| compound | symmetry | functional | bulk elastic modulus [GPa] |
|---|---|---|---|
| orthorhombic Ca₃Ga₂GeSi | Imm2 | r2SCAN | 54 |
| rhombohedral YCu₉Ag₂ | R3̄m | r2SCAN | 127 |